First-principles data

ordered Sn$_{0.125}$Ge$_{0.875}$Se$_{0.625}$Te$_{0.375}$ (Pm), biaxially strained by +4.5% in the (001) plane
functional: rev-vdW-DF2
energy relative to the unstrained cell: 24.46 meV/atom
mean in-plane stress, positive in tension: 2.971 GPa

B$_{2}$NAs (P-6m2), at the lattice parameters of B$_{2}$NP
functional: r2SCAN+rVV10
theoretical smallest direct gap: 0.390 eV

RhCoPtAl$_{3}$ (P4mm)
functional: vdW-DF2
net magnetic moment: 0.13 μB per atom

AuSbSn2 (P-3m1)
functional: PBE
density of states within about 0.2 eV of the Fermi level: 0.474 states/eV per atom

Ga$_{2}$AlBP$_{4}$ (Pm), biaxially strained by -3% in the (001) plane
functional: PBEsol
volume: 17.1 Å³ per atom

ZrHfSiO$_{6}$ (P2)
functional: PET-MAD-S 1.6 (machine-learned potential)
volume: 20.6 Å³ per atom

Sr$_{2}$TiRuO$_{6}$ (P4/mmm)
functional: PBE
density of states within about 0.2 eV of the Fermi level: 0.351 states/eV per atom
spin polarisation near the Fermi level: 21.77 %
largest spin moment on one atom: 0.483 μB

BC8 Si, biaxially strained by +1.5% in the (001) plane
functional: EDIP (force field)
lowest optical phonon at the zone centre (negative if imaginary): 65.88 cm⁻¹